DFT results

tetragonal CdTeMoO$_{6}$ [No. 113], two-dimensional (2D) nanosheet, layer count 2; r2SCAN+rVV10; electron affinity 4.84 eV
SnSi2 [P3m1], (11-20) surface, 6.2 Å film, hydrogen-capped; PW91; electron affinity 3.39 eV
monoclinic BiSbSeTe$_{2}$ [No. 12], two-dimensional (2D) nanosheet, thickness 1 layer; PBE0@PBE; electron affinity 3.90 eV
orthorhombic SnSi$_{2}$Ge$_{3}$ [No. 44], (0 1 0) facet, H-capped slab of thickness 6.1 Å; LAK; electron affinity 2.97 eV
orthorhombic perovskite strontium zirconium oxide [No. 62], (0 0 1) facet, 11.5 Å thick film; DFT-PBE; electron affinity 1.69 eV
monoclinic zinc metastannate [No. 12], (1 0 0) facet, 12.6 Å thick film; optB86b-vdW+U; electron affinity 5.67 eV
trigonal InAlPAs [No. 156], (11-20) facet, 4.1 Å thick film; PBE+D3(BJ); electron affinity 3.63 eV
monoclinic SnPt$_{2}$Se$_{6}$ [No. 12], two-dimensional (2D) nanosheet, layer count 2; PBE+D3(BJ); electron affinity 4.58 eV
rhombohedral ordered CdSe$_{0.2}$Te$_{0.8}$ [No. 160], (0 1 0) facet, 9.1 Å thick film; DFT-PBEsol; electron affinity 3.98 eV
GaSe, sheet, under +2% of biaxial strain in its plane; PW91; electron affinity 4.13 eV
trigonal Mg$_{2}$ZnS$_{3}$ [No. 164], (11-20) facet, 5.4 Å thick film; DFT-PBEsol; electron affinity 4.39 eV
Zr$_{4}$N$_{4}$Cl$_{3}$Br, two-dimensional (2D) nanosheet; DFT-PBEsol (remark: doubtful); electron affinity 4.72 eV
AlBAs2, (11-20) film, about 9 Å thick ({110} on the underlying cubic axes); DFT-PBE; electron affinity 4.49 eV
Rb2NaCoF6 [Fm-3m], (110) surface, 6.1 Å film; DFT (r2SCAN); electron affinity 5.24 eV
monoclinic In$_{5}$GaAs$_{6}$ [No. 8], (0 1 0) facet, 19.4 Å thick film; DFT (r2SCAN); electron affinity 4.50 eV
argutite (germanium oxide), (1 0 0) facet, 13.3 Å thick film; rSCAN; electron affinity 6.27 eV
wurtzite GaAs [P63mc], (10-10) surface, 6.9 Å film; DFT-PBEsol; electron affinity 3.78 eV [experiment: GaAs (F-43m): electron affinity 4.07 eV (300 K)]
Mg2SnS3 [P-3m1], (10-10) surface, 16.4 Å film; WC; electron affinity 2.91 eV
tetragonal Cs$_{2}$SnBr$_{2}$I$_{4}$ [No. 139], (1 0 1) facet, 20.5 Å thick film; HSE06@PBE; electron affinity 5.01 eV
tetragonal Pb$_{3}$Sn$_{2}$SeTe$_{4}$ [No. 107], (1 0 0) facet, 8.9 Å thick film; DFT-PBE; electron affinity 4.06 eV
monoclinic Ag$_{2}$ZnSnO$_{4}$ [No. 12], (0 1 0) facet, 8.0 Å thick film; DFT-PBE (remark: doubtful: the k-points may have missed a band edge, or a crossing of bands); electron affinity 5.12 eV
ordered InI$_{0.25}$Cl$_{0.75}$, two-dimensional (2D) nanosheet; vdW-DF-cx (remark: doubtful); electron affinity 2.85 eV
PbCdSe2 [Pmn21], (100) surface, 8.1 Å film; DFT-PBEsol; electron affinity 4.02 eV
alpha-quartz SiO2 [P3121], (0001) surface, 5.5 Å film; DFT-PBEsol; electron affinity 4.79 eV [experiment: SiO2 (amorphous): electron affinity 0.9 eV (298 K)]